According to DFT (PBEsol), the band of the O-H stretch of weakly hydrogen-bonded OH bonded to Si (one mode per cell) at the reacting site after the step O-H* + SiMe2(NMe2)2 → O-SiMe2(NMe2)* + HNMe2 on (101) surface of α-cristobalite SiO2 with 4.9 Q³ silanols/nm² (1.6 nm² cell) (remark: not checked against measurements; the product may have lower forms; rough, from few k-points) has an in-plane IR intensity per cell (x + y) of 470 km/mol.
According to HSE06 on r2SCAN geometries, a Ga atom (bonded to 4 O; 3.75 Å from the defect) at an O vacancy (charge +2; the missing O was bonded to 3 In and 1 Ga; nearest metals In at 2.0 Å, In at 2.2 Å, Ga at 2.8 Å, In at 2.8 Å and In at 3.5 Å) in non-crystalline InGaZnO4 formed by cooling at 270 kelvin per picosecond (remark: such values missed their lab check; a learned potential made the glass; the structure isn't a minimum in HSE06; includes a lasting rearrangement of the glass) has a ⁷¹Ga QCC (C_Q) of -9.3 MHz.
At the HSE06 hybrid DFT level, the Mg_i defect in ZrHfO4 (P21, No. 4) (an ordered alloy) shows a nearest-neighbour Mg–O distance, charge state +2 of 1.89 Å, a nearest-neighbour Mg–O distance, charge state +1 of 1.90 Å and a nearest-neighbour Mg–O distance, charge state 0 of 1.88 Å.
According to ωB97M-V//ωB97X-D3(BJ), gaseous SeMe2 (name: dimethylselenium) has a ΔE_relax (cation, neutral geometry → cation geometry) of -0.04 eV.
According to r2SCAN on r2SCAN+rVV10 geometries, a surface Cu atom (bonded to 12 Cu; 3.4 Å below the surface's top heavy atom; one of 16 alike) of Cu(100), with half a layer of Cl in fourfold hollows (c(2×2)) has a ground-state partial charge on Cu from Bader analysis of 0.01 e and a net Bader charge of the core-ionized copper atom, core-hole charge included of 0.54 e.
At the rev-vdW-DF2 level, CHCHCC(ads) on Mo(321) (remark: this method missed its lab check) shows an energy of formation from CH4(g) and H2(g) of 2.91 eV.
At the transition-state theory on rev-vdW-DF2//r2SCAN+rVV10 level, H2 adsorbed on amorphous Si3N4 surface with 4.3 NH2 and 4.3 NH groups per nm² after MoOF4 reacts with N-H* to form N-MoOF3* and release HF (1.16 nm² cell, gas at 10 Pa) (remark: not checked against measurements; one patch of a glass that a learned potential made; the slab has a lower form) shows a log10(equilibrium coverage) of the molecularly adsorbed species at 250 °C, as a fraction of sites and with reactions neglected of -7.9.
At the r2SCAN+rVV10 level, one Ar atom in non-crystalline sp² BN (at one cell's bottleneck, in a ring of 6 B and 6 N atoms, centred 1.79 Å from the nearest atom of the undisturbed glass, closest contact Ar to B 2.42 Å) (remark: not checked against measurements; the glass is a bond-switching model) shows a permeation barrier (highest point on the lowest-barrier path through the glass, relative to the free gas) of 4.38 eV, a percolation barrier for diffusion through the glass, measured from the deepest site of 4.74 eV and a permeation-barrier zero-point correction ΔE_ZPE of 0.04 eV.
At the PBEsol + Landauer transport level, the Σ29 (423)[11-2] symmetric tilt grain boundary in CsCl-type RuAl (remark: the same calculation in r2SCAN missed its lab check on pure metals' clean boundaries) shows a resistance-area product of 1.01 fΩ m², a mean electron reflection probability of 58.2 % and a Landauer conductance divided by cross-sectional area of 0.5761 ×10¹⁵ S/m².
At the PBE0-D3(BJ) level, the gas-phase reaction GeCl4(NMe3) → GeCl4 + NMe3 (remark: not checked against measurements) shows a BDE_298 of 21.9 kJ mol⁻¹ and a ΔS of reaction at T = 298 K and p = 1 bar of 169 J/(mol K).
At the r2SCAN meta-GGA level, an O atom (bonded to 3 In; 2.52 Å from the defect) at interstitial H (charge -1; as H on metal; nearest metals In at 1.9 Å, In at 1.9 Å, In at 2.9 Å, Zn at 3.3 Å and Ga at 3.4 Å) in amorphous In-Ga-Zn oxide (In:Ga:Zn = 2:1:1) (remark: not checked against measurements; a learned potential made the glass; usually not the lowest form at this charge; without the cell's charged background, about 0.2 eV higher per unit of positive charge; with the core hole its sign may differ) shows an initial-state O 1s core-level binding energy shift relative to the O average in the defect-free film of -0.17 eV and a ΔE_B(O 1s, initial state) with respect to the same site in the defect-free cell of 0.00 eV.
According to r2SCAN + SOC, Li2RhGa (F-43m) (remark: not checked against measurements) has a S_F, summed over both spins of 31.9 Å⁻², a v_F (Fermi-surface average) of 8.63 ×10⁵ m/s and a N(E_F) of 0.309 states/(eV atom).
According to LAK on r2SCAN geometries, an O atom (bonded to 4 Zn; 3.87 Å from the defect) at interstitial H (charge +1; as a hydroxyl; nearest metals Zn at 2.5 Å, Zn at 2.5 Å, Zn at 2.5 Å, Zn at 2.6 Å and Zn at 2.7 Å) in amorphous In-Zn-O with In:Zn = 1:3 (remark: such values missed their lab check; a learned potential made the glass) has a ¹⁷O quadrupolar coupling constant C_Q of 3.66 MHz.
At the r2SCAN with a full core hole level, an O atom (neighbours Zn at 1.95 Å (which has 5 O), Zn at 1.96 Å (4 O), Zn at 2.07 Å (4 O), In at 2.20 Å (4 O); 3.38 Å from the defect) at an O vacancy (charge 0; the missing O was bonded to 2 In and 2 Zn; nearest metals Zn at 1.7 Å, In at 1.7 Å, In at 2.3 Å, Zn at 3.0 Å and Ga at 3.5 Å) in amorphous 1:1:2 indium-gallium-zinc oxide (remark: such values missed their lab check; a learned potential made the glass; the structure isn't a minimum in HSE06) shows a ΔE_onset (O K-edge XAS, relative to the same atom without the defect) of -0.02 eV and an O K-edge absorption centroid shift relative to the same atom without the defect of 0.13 eV.
According to LAK on r2SCAN geometries, an O atom (neighbours Ga at 1.82 Å (which has 3 O), In at 2.07 Å (5 O), Zn at 2.11 Å (4 O); 4.0 Å from the defect) at an O vacancy holding one H (charge 0; as H on metal; the missing O was bonded to 2 Ga and 2 Zn; nearest metals Zn at 1.4 Å, Ga at 1.9 Å, Ga at 2.3 Å, Zn at 2.6 Å and Zn at 3.0 Å) in amorphous 1:1:4 indium-gallium-zinc oxide (remark: a learned potential made the glass; this form is never the stable one in HSE06) has a s-projected atomic spin population (PAW sphere) of 0.005 electrons and a p-electron spin moment of the atom within its PAW sphere of 0.120 electrons.
According to r2SCAN on r2SCAN+rVV10 geometries, a Xe atom (bonded to Ta of the surface) of reacted XeF2 (split into Xe (on Ta) and 2 × F (on Ta)) on TaN(100) (cubic, clean, distorted) (coverage 0.65 per nm²) (remark: the thin slab distorts; the surface is metastable, as it has a lower form; other products may be lower) has a ground-state partial charge on Xe from Bader analysis of 0.05 e, a net Bader charge of the core-ionized xenon atom, core-hole charge included of 0.81 e and an extra electrons in the adsorbate's Bader volumes with the core hole relative to the ground state (overestimate of charge transfer) of 0.31.
According to HSE06 hybrid DFT, wurtzite AlN with Be on 8.33% of the cation sites and O on 8.33% of the anion sites (stress-free, one quasi-random Al44Be4N44O4 cell, single domain) (remark: not checked against measurements) has an elastic constant C11 of 367 GPa, an elastic constant C12 of 121 GPa, an elastic constant C13 of 101 GPa, an elastic constant C33 of 370 GPa and an elastic constant C44 of 118 GPa.
According to scalar-relativistic LDA, an isolated pair of neutral Al and Cd atoms (lowest electronic state found, relative to the separate atoms) (remark: not checked against measurements) has a two-body interaction energy at 1.8 Å separation of 3.636 eV, a two-body interaction energy at 2 Å separation of 1.189 eV, a two-body interaction energy at 2.2 Å separation of 0.012 eV, a two-body interaction energy at 2.4 Å separation of -0.503 eV and a two-body interaction energy at 2.6 Å separation of -0.675 eV.
According to PBE0-D3(BJ)//ωB97X-D3(BJ), the gas-phase electron-impact dissociative ionization e + MoClBr4 → MoBr4⁺ + Cl + 2e (remark: not checked against measurements) has a 0 K thermochemical limit for the reaction of 10.25 eV.
According to ωB97M-V/C-PCM//B3LYP-D4, the aqueous reaction in which the HO2⁻ anion oxidizes the germanium–silicon bond of the SiGe model cluster Ge(SiH3)(OH)2-SiH3 (1 further explicit water, etchant at 1 mol/L, multistep oxidation) (remark: this method missed its lab check; no saddle was found, so a constrained structure stands in for it; with so few waters the separated reactants lie too high, so the etchant seems too reactive) has a ΔG_TS2 relative to the free reactants (Ge-Si breaking, T = 25 °C) of -26.8 kJ mol⁻¹.
According to B2GP-PLYP-D3(BJ)//ωB97X-D3(BJ), the gas-phase dissociative electron attachment e⁻ + GeHMe → GeMe⁻ + H (remark: not checked against measurements) has a 0 K thermochemical limit for the reaction of 2.07 eV.
At the DFT (PBEsol) level, the Ir_2 cluster on Ru(0001) with a 1/4 ML (2×2) O overlayer in hcp hollow sites (lowest form found, including any reaction with the surface) (remark: the same calculation in r2SCAN+rVV10 missed its lab check; it reacts with the surface, and a lower structure may well be missing) shows an island binding energy per atom with respect to well-separated adatoms (> 0 if bound) of 1.00 eV, an E_form per atom (vs. bulk metal) of 1.63 eV and an average binding energy per atom of the supported cluster, free-atom reference (positive = bound) of 6.74 eV.
At the DFT (PBEsol) level, Eu-substituted polar orthorhombic Hf0.5Zr0.5O2 with Eu on 18.8% of cation sites and 4.69% of the O sites vacant to compensate it (stress-free, one quasi-random Hf13Zr13Eu6O61 cell, single domain, axis 1 the long one and 3 along the polarization as counted from fluorite) (remark: not checked against measurements; the polar phase is strongly distorted; a more distorted form of the stress-free polar phase is lower) shows an elastic constant C44 of 57 GPa, an elastic constant C55 of 62 GPa and an elastic constant C66 of 76 GPa.
At the HSE06 on r2SCAN geometries level, an O atom (neighbours In at 2.06 Å (which has 6 O), In at 2.09 Å (4 O), In at 2.12 Å (6 O); 3.33 Å from the defect) at an O vacancy holding one H (charge 0; as H on metal; the missing O was bonded to 2 In and 2 Ga; nearest metals In at 1.7 Å, Zn at 1.8 Å, Ga at 2.2 Å, Ga at 3.2 Å and Ga at 3.6 Å) in amorphous 2:3:1 indium-gallium-zinc oxide (remark: not checked against measurements; a learned potential made the glass; it may ionize in a larger cell; this form is never the stable one in HSE06) shows a Fermi contact coupling A_iso of ¹⁷O of -58.5 MHz, a ¹⁷O hyperfine principal value (smallest in magnitude) of -47.8 MHz, an intermediate-magnitude principal value of the ¹⁷O hyperfine tensor of -47.9 MHz and a ¹⁷O HFC tensor principal value of greatest magnitude of -79.6 MHz.
According to LAK on r2SCAN geometries, an In atom (neighbours O at 2.12, 2.15, 2.15, 2.17 and 2.34 Å; nearest metal In at 3.13 Å; 2.12 Å from the defect) with the most spin in its sphere at an O vacancy (charge +1; the missing O was bonded to 3 In and 1 Zn; nearest metals In at 2.1 Å, In at 2.3 Å, Zn at 2.6 Å, In at 2.7 Å and Zn at 2.9 Å) in amorphous In-Ga-Zn oxide (In:Ga:Zn = 3:1:1) (remark: a learned potential made the glass; it may ionize in a larger cell; this form is never the stable one in HSE06) has a s-projected atomic spin population (PAW sphere) of 0.050 electrons, a p-electron spin moment of the atom within its PAW sphere of 0.029 electrons and a d-orbital spin population in the atom's PAW sphere of 0.006 electrons.
At the r2SCAN (VASP) level, N_Si at the ISF on the (111) plane in Si (Fd-3m, No. 227) (charge +1, relative to its site in the bulk) (remark: not checked against measurements) shows a relative energy of the site with local hexagonal stacking at a distance of 0.4 Å from the middle of the fault of 0.036 eV, a relative energy of the site with local hexagonal stacking at a distance of 2.8 Å from the middle of the fault of 0.062 eV, an E_seg (cubic stacking, 3.6 Å from the fault midplane) of 0.002 eV, an E_seg (cubic stacking, 5.9 Å from the fault midplane) of 0.034 eV and an E_seg (cubic stacking, 9.8 Å from the fault midplane) of 0.003 eV.
At the LAK on r2SCAN geometries level, an In atom (bonded to 5 O at 2.02 to 2.60 Å) in amorphous In2O3 (defect-free, quenched sample 1) (remark: such values missed their lab check, which had only other elements; a learned potential made the glass; the sign means little, as η is near 1) shows a ¹¹⁵In NQCC (C_Q) of -313 MHz.
At the r2SCAN+rVV10 level, the reaction O-H* + SiCl4 → O-SiCl3* + HCl (first ligand exchange) on hydroxylated (-111) surface of monoclinic ZrO2, bearing 4.5 bridging OH groups per square nanometre (1.33 nm² cell) (remark: this method missed its lab check on barriers; the products lie above the transition state; the saddle covers only part of the step) shows a forward reaction barrier from the adsorbed state of 0.67 eV, an apparent barrier referenced to separated reactants of -1.24 eV and an overall reaction barrier, maximum energy rise from any state to a subsequent state, including product desorption of 0.77 eV.
According to r2SCAN meta-GGA, oxygen interstitial near the heterointerface of an amorphous HfO2 film on amorphous In3GaZn2O8 (2.8 Å into the amorphous HfO2 from interface 1, bonded to 3 Hf + 1 O at charge +2, bonded to 3 Hf at charge -2) (remark: one site in one model; a metastable level in HSE06; the glass itself may hold the carrier; the defect moves or rebonds away from this site; the same calculation in HSE06 missed its lab check) has a 0/-1 trap level above the valence band edge of amorphous In3GaZn2O8 of 0.31 eV.
At the ωB97X-D3(BJ) level, the transition state of the gas-phase reaction CoCp(CO) + SiH3NHSiH3 → CoH(N(SiH3)2)Cp(CO) (singlet path; second reactant: a molecular model of an imide bridge; surface modeled: silicon nitride) shows an imaginary frequency magnitude of 1086 cm-1 and a net Hirshfeld charge on the first reactant moiety of 0.22 e.
At the r2SCAN+rVV10 level, the band of the bend of OH bonded to two Hf (mixed with the skeletal bend at OH bonded to two Hf; antisymmetric Hf-O stretch of OH bonded to two Hf; the 5th highest in wavenumber of 5 such; one mode per cell) at the reacting site after the step O-H* + HfCl4 → O-HfCl3* + HCl on hydroxylated monoclinic HfO2(001), with 7.6 bridging OH per nm² (1.1 nm² cell) (remark: such values missed their lab check in r2SCAN+rVV10; the product may have lower forms; less sure, as it couples to atoms that were held) shows a harm. freq. of 525 cm-1.
According to transition-state theory on PBE0-D3(BJ), the gas-phase reaction Ta(NMe2)5 + HF → TaF(NMe2)4 + HNMe2 (remark: not checked against measurements; the reactants first form a complex; the barrier from the reactants' complex may be much higher; at the collision or kT/h limit) has a base-10 logarithm of the per-molecule reaction rate in s⁻¹ at 200 °C and p(co-reactant) = 100 Pa of 6.9.